Computed values

PBEsol run on VO2(R), -1.2% biaxial strain in the (110) plane finished: magnetization M = 0.32 μ_B/atom